Computed values

Q: What does DFT (PBEsol) give for CoRu3 [Pmm2] (at the lattice parameters of Ru3Pt)?
A: The DOS within ~0.2 eV of EF is 1.130 states/eV per atom, the mean Fermi speed is 3.416 10⁵ m/s, the degree of spin polarisation around EF is 0.46 % and the maximum local spin moment is 0.815 μ_B.

Task: estimate the DFT (PBEsol) result for body-centered cubic elemental potassium (remark: doubtful: the k-mesh, or the interpolation on it, may be too coarse).
Answer: DOS within ~0.2 eV of EF 0.734 states/eV per atom and mean Fermi speed 8.370 10⁵ m/s